Calculated properties

* elementary step Rh(CH₂CHCH₂)₃* + * → Rh(CH₂CHCH₂)₂(CH₂CHCH)* + H* on Rh(111): optB88-vdW//rev-vdW-DF2 (remark: this method puts whole depositions too far uphill) ΔE of reaction with adsorbates at infinite separation -1.76 eV
* NbC in Fm-3m, Ni migration by the interstitial mechanism: HSE06 on r2SCAN geometries (remark: not checked against measurements; a hybrid on so coarse a k-mesh is unreliable in a metal) 3D migration barrier 2.55 eV
* CH₃CCH(ads) → CH₃CC(ads) + H(ads) on RuAl(110) with mixed Al/Ru termination: r2SCAN+rVV10//rev-vdW-DF2 (remark: not checked against measurements; the slab's lower magnetic state isn't used) ΔE of reaction with adsorbates at infinite separation 0.18 eV
* Ni2Al3 in P-3m1, Y migration by the vacancy mechanism, on Al's site, paired with a vacancy of Al: PBEsol on r2SCAN geometries (remark: not checked against measurements; the host rearranges differently round the pair and the lone vacancy) solute–vacancy binding energy (positive = attractive) 2.12 eV
* hydroxylated monoclinic HfO₂(1̄11) surface bearing 2.3 terminal OH and 2.3 bridging OH per nm², reaction O-H* + SiH(NMe2)3 → O-SiH(NMe2)2* + HNMe2 (first ligand exchange), 1.31 nm² surface cell: rev-vdW-DF2//r2SCAN+rVV10 (remark: r2SCAN+rVV10 missed its lab check on barriers; a higher saddle may lie on the way; other bonds change too; the by-product is still bonded) back-reaction barrier from the surface-bound products 0.15 eV
* the aqueous cleavage of the In-As bond of InCl2(H2O)-AsH2 (a cluster model of InAs) by OH⁻, 3 further explicit waters, etchant at 1 mol/L, hydrolysis: ωB97M-V/SMD//B3LYP-D4 (remark: this method missed its lab check; includes the metal's uptake of water; the metal may hold too few waters) E_el(TS2, In–As cleavage) − E_el(separated reactants) -60.7 kJ/mol
* CH₃OH* → CH₃O* + H* on Ru(0001) precovered with 2.9 tmm nm⁻², 1.02 nm² cell, tmm: trimethylenemethane: harmonic transition-state theory on rev-vdW-DF2 (remark: this method missed its lab check on clean surfaces' barriers) 200 °C forward rate constant, log10(k/s⁻¹) 3.8, 300 °C forward rate constant, log10(k/s⁻¹) 5.0, 400 °C forward rate constant, log10(k/s⁻¹) 5.8, log10 of the reverse rate constant in s⁻¹ at 300 °C, per site at unit coverages 2.0, decadic logarithm of the reactive sticking coefficient at 300 °C in the absence of blocking by the layer -7.9
* 4H-SiC(11̄00)/SiO₂ interface structure, O atom (bonded to 1 C at 1.47 Å and 1 Si at 1.65 Å with an angle of 128°; 5.0 Å from the defect's centre; 1.2 Å into the amorphous SiO2 from the interface) at an O vacancy (charge 0; 0.3 Å into the amorphous SiO2 from the interface) in a stack: PBEsol ΔSCF on HSE06 geometries (remark: atoms' shifts narrowly missed their lab check; one small model of the interface) ΔE_B(O 1s) referenced to the average line position inside the a-SiO₂ layer without the defect -0.28 eV, O 1s binding energy shift due to initial-state effects, relative to the line averaged over the interior of the amorphous SiO₂ before the defect is introduced 0.64 eV, O 1s final-state shift, referenced to the mean peak position in the interior of the pristine amorphous SiO₂ -0.92 eV
* gas-phase dissociative electron attachment e⁻ + NbF5(NCMe) → NbF5⁻ + MeCN, NCMe: acetonitrile: PBE0-D3(BJ)//ωB97X-D3(BJ) (remark: not checked against measurements) thermodynamic threshold (T = 0 K) -0.98 eV
* P on Si's site with added H near the interface of Si3N4 on Si(001), 9.3 Å into the Si from interface 1: hybrid DFT (HSE06) (remark: one site in one model; the passivant doesn't stay bonded at the defect; its depth differs with its charge; not checked against measurements) energy of the passivation reaction with respect to free H₂ molecules, for a Fermi level at the center of the Si bandgap (negative values exothermic) 1.21 eV
* zincblende gallium arsenide, tin dopant on a gallium site neighboring a missing arsenic atom, N↑ − N↓ equivalent to 0 μB at q = 0 and 1 μB at q = -1: DD-r2SCAN (remark: the same atoms are lower as another defect; such values missed their lab check) FWHM at 0 K of the luminescence from hole capture by a centre of charge -1 0.11 eV
* hydroxylated wurtzite ZnO(0001), with 5.6 bridging OH per nm², band of the bend of OH bonded to three Zn (mixed with the bend of OH bonded to Mo and Zn; Mo-O stretch of OH bonded to Mo and Zn; the lower in wavenumber of 2 such; one mode per cell) at the reacting site after the step O-H* + MoO2Cl2 → O-MoO2Cl* + HCl, 1.1 nm² cell: rev-vdW-DF2 (remark: such values missed their lab check in r2SCAN+rVV10; the slab has an unscreened polarization field; the product may have lower forms) harmonic vibrational wavenumber ν̃ 491 cm⁻¹
* product-side complex along the gas-phase abstraction path from TiBr₄ + GeH₃ to TiBr₃ + GeH₃Br, doublet state: PW6B95-D3(BJ)//ωB97X-D3(BJ) (remark: not checked against measurements) 298 K enthalpy referenced to the isolated reactants -111.2 kJ/mol
* Mo₃Al in Pm3̄n, #223, sodium dopant on a molybdenum site: RPBE on r2SCAN geometries (remark: not checked against measurements) dissolution energy of Na with elemental bulk Na and Mo as reference states 3.83 eV
* amorphous In-Zn-O with In:Zn = 2:1, Zn atom (bonded to 4 O; 3.49 Å from the defect) at an O vacancy (charge +2; the missing O was bonded to 2 In and 1 Zn; nearest metals In at 2.4 Å, Zn at 2.6 Å, In at 2.8 Å, In at 3.0 Å and In at 3.1 Å): HSE06 on r2SCAN geometries (remark: such values missed their lab check; a learned potential made the glass) ⁶⁷Zn NQCC (C_Q) 24.9 MHz
* 3C-SiC in F-43m, Fe on Si's site, 3C polytype, charge 0, spin 2, about C3v symmetry, nucleus: C with 4 Si at 1.88 to 1.89 Å, 4.76 Å from the atom with the most spin, mean of 6 alike: r2SCAN on HSE06 geometries (remark: may be spin-contaminated) Voronoi atomic spin population ρ 0.017 electrons
* tetragonal strontium titanate in I4/mcm, #140, scandium dopant on a titanium site neighboring a scandium dopant on a titanium site, net charge 0 e: DFT (r2SCAN) Q_O (Bader, single atom at r = 3.1 Å from the defect centre) -1.30 e, Q_O (Bader, single atom at r = 3.6 Å from the defect centre) -0.75 e, Q_O (Bader, single atom at r = 3.7 Å from the defect centre) -1.27 e, mean QTAIM charge q(O) of 2 atoms 4.0 Å from the centre of the defect -1.31 e, Q_Ti (Bader, single atom at r = 4.4 Å from the defect centre) 2.22 e, mean QTAIM charge q(Sr) of 2 atoms 4.8 Å from the centre of the defect 1.62 e
* osmium monosilicide (OsSi) in Pm3̄m, #221: PBEsol + non-self-consistent spin-orbit coupling on rescaled r2SCAN geometries (remark: not checked against measurements) bulk ballistic G/A along [11̄0] (T = 300 K) 0.342 ×10¹⁵ S/m²
* thermal Ir ALD on Ir(211) with (EtCp)Ir(COD) as the precursor and NH₃ as the co-reactant, doses: 10 Pa for 2 s then 100 Pa for 10 s, with 5 s purges, cod: 1,5-cyclooctadiene: a mean-field microkinetic model on RPBE//rev-vdW-DF2 (worse than guessing on published processes) (remark: this model missed its lab check; every site acts as a step edge in the model; the precursor already loosens a ligand as it lands; the model has no sink for the precursor's carbon, so any that stays limits growth; no sign that the precursor is stable) upper temperature limit of the ALD window (scanned from 50 to 400 °C) 400 °C
* single Sn adatom at a close-packed step of Mo(110): transition-state theory on r2SCAN+rVV10 (remark: this method missed its lab check on barriers; the slab's magnetism may be an artefact) single-path rate of adatom descent at the step via the hopping mechanism at 25 °C 0.0046 s⁻¹, single-path rate of adatom descent at the step via the hopping mechanism at 100 °C 4.0 s⁻¹, single-path rate of adatom descent at the step via the hopping mechanism at 250 °C 9000 s⁻¹, single-path rate of adatom descent at the step via the hopping mechanism at 400 °C 640000 s⁻¹
* HF-loaded (4.1 per nm²) GaN(101̄0) with one NH₂ bound to each top Ga and one H bound to each top N, surface unit cell of 0.99 nm²: HSE06//r2SCAN+rVV10 vacuum-referenced VBM of the slab's upper half -5.78 eV, LUMO level of the upper half of the slab relative to vacuum -1.94 eV
* ZB indium phosphide, rhenium dopant on an indium site, N↑ − N↓ equivalent to 2 μB at q = +2 and 1 μB at q = +1: hybrid DFT (HSE06) charge-state transition level (2+/+) referenced to the VBM 0.21 eV, charge-state transition level (2+/+) under the CBM 1.14 eV
* amorphous In-Zn oxide (In:Zn = 1:3), Zn atom (bonded to 4 O; 3.24 Å from the defect) (the higher in shift of 2 such) at an O vacancy with one H 2.2 Å away (charge -1; as H on metal; the missing O was bonded to 1 In and 3 Zn; the metals nearest to the vacant site are Zn at 1.6 Å, In at 1.9 Å, Zn at 2.1 Å, Zn at 2.2 Å and Zn at 3.2 Å): DFT (r2SCAN) (remark: not checked against measurements; a learned potential made the glass; the structure isn't a minimum in HSE06; it may ionize in a larger cell; metals trap two of the electrons, and in HSE06 such forms are almost never as stable as charge +1; without the cell's charged background, about 0.2 eV higher per unit of positive charge; with the core hole its sign may differ) Zn 1s binding energy shift in the initial-state approximation, relative to the Zn mean in the pristine film 0.32 eV, initial-state ΔBE(Zn 1s) vs. the same atom without the defect 0.00 eV
* atomic I adsorbed on Ni/Si-terminated NiSi(111) precovered with 0.6 iPr-dad per nm², 1.54 nm² cell, iPr-dad: 1,4-diisopropyl-1,4-diazabutadiene: RPBE//rev-vdW-DF2 (remark: the same calculation in rev-vdW-DF2 missed its lab check on clean surfaces; the clean surface's cell may differ in width) adsorption energy penalty vs. the clean surface (positive = weaker binding) -0.03 eV
* hexagonal boron nitride, carbon dopant on a nitrogen site neighboring a carbon dopant on a nitrogen site, at the measured lattice, charge -1, spin 1/2, about C2v symmetry, nucleus: N with 3 B at 1.43 to 1.46 Å, 2.53 Å from the atom with the most spin, mean of 2 alike: r2SCAN on HSE06 geometries (remark: in a test radical the isotropic part was over 25% off the all-electron value) isotropic ¹⁴N hfcc 1.49 MHz, axial part b of the ¹⁴N hyperfine interaction (A∥ = a_iso + 2b) 1.19 MHz
* amorphous In-Ga-O with In:Ga = 1:5, O atom (of a hydroxyl; neighbours Ga at 1.94 Å (which has 5 O), Ga at 2.02 Å (5 O); H at 0.974 Å; 0.97 Å from the defect) at interstitial H (charge +1; as a hydroxyl; nearest metals Ga at 2.4 Å, Ga at 2.5 Å, Ga at 2.9 Å, In at 3.0 Å and Ga at 3.1 Å): LAK ΔSCF on r2SCAN geometries (remark: a learned potential made the glass; includes a lasting rearrangement of the glass; without the cell's charged background, about 0.2 eV higher per unit of positive charge) ΔBE(O 1s) relative to the O mean in the defect-free film 1.32 eV
* clean Ta(110), C atom (in CH3Ga; bonded to 3 H and Ga) of reacted GaMe3 (split into CH3Ga (on Ta) and 2 × CH3 (on Ta)), surface coverage 0.81 nm⁻²: r2SCAN on r2SCAN+rVV10 geometries (remark: other products may be lower) ground-state QTAIM charge of C -0.43 e
* transition structure for gas-phase silyl-group transfer between W(CH₃)₆ and Si₂H₆ to form W(SiH₃)(CH₃)₅ and SiH₃CH₃, on the singlet potential energy surface: ωB97X-D3(BJ) breaking W–C bond length 2.31 Å, Mayer bond index of the breaking W···C bond 0.61, r_Si–Si (bond being broken) 2.68 Å, Si-Si Mayer bond order (breaking bond) 0.30, bond-forming W···Si distance 2.65 Å, Mayer bond order of the developing tungsten–silicon bond 0.71
* bromine-doped ZnTe (F-43m) with a dopant concentration of 5.6×10²⁰ atoms/cm³ (3.12% of the tellurium replaced), neutral dopants in a periodic supercell, lattice constants fixed at the undoped r2SCAN+rVV10 values, without SOC: TASK on r2SCAN geometries (remark: not checked against measurements; the Fermi level is uncertain; the sampled k-points may miss some valleys) Fermi level position with respect to the conduction band edge (E_F − E_c) 0.636 eV
* LiF (100), ligand transfer F* + GaCl3 → Cl* + GaFCl2, which hands Cl to a top Li atom (originally bonded to 5 F), surface unit cell of 1.18 nm²: rev-vdW-DF2//r2SCAN+rVV10 (remark: not checked against measurements) adsorption energy of the unreacted molecule (negative = exothermic) -1.04 eV, overall reaction energy for the lowest-energy surface structure found, separated reactants to separated products 0.71 eV
* α-cristobalite SiO2(101) with 4.9 single silanols per nm², reaction O-SnMe(NMe2)2* + NH3 → O-SnMe(NH2)(NMe2)* + HNMe2 (co-reactant's ligand exchange; following O-H* + SnMe(NMe2)3 → O-SnMe(NMe2)2* + HNMe2; the grafted Sn is bonded to one O of the surface), 1.63 nm² cell: r2SCAN+rVV10 (remark: charges from the smooth valence density) net Bader charge of the reacting O at the TS -1.52 e, net Bader charge of the reacting Sn at the TS 2.10 e
* amorphous InGaZnO4 of low density (4.75 g/cm³), H atom (neighbours Zn at 1.68 Å (which has 3 O), In at 2.13 Å (5 O); nearest O at 2.69 and 3.08 Å) at an O vacancy holding one H (charge 0; as H on metal; the missing O was bonded to 2 In and 1 Zn; nearest metals In at 2.1 Å, Zn at 2.2 Å, In at 2.4 Å, Ga at 3.1 Å and Ga at 3.8 Å): DFT (r2SCAN) (remark: not checked against measurements; a learned potential made the glass; it may ionize in a larger cell; this form is never the stable one in HSE06) A_iso(¹H) 57.9 MHz, ¹H hyperfine coupling tensor principal component (smallest in magnitude) 52.9 MHz, second-strongest principal hyperfine coupling to the hydrogen-1 nucleus 53.8 MHz, largest-magnitude principal value of the ¹H hyperfine tensor 67.0 MHz